Compound	Symmetry	Case	Functional	Remark	¹⁷O A_iso [MHz]	Anisotropic part b of the ¹⁷O hyperfine interaction (A∥ = a_iso + 2b) [MHz]	Local spin population from Voronoi analysis [electrons]	net s-electron spin within the atom's projector augmented-wave sphere [electrons]	Atomic p spin population ρ_p (PAW sphere) [electrons]
HfO2	Pca21	Sc on Hf's site next to Si on Hf's site, charge -2, spin 1/2, about C1 symmetry, nucleus: O with 1 Si at 1.68 Å and 2 Hf at 2.17 to 2.22 Å, 1.68 Å from the atom with the most spin	HSE06	the electron may be partly the host's own	-68.5	-10.8	0.067	0.008	0.048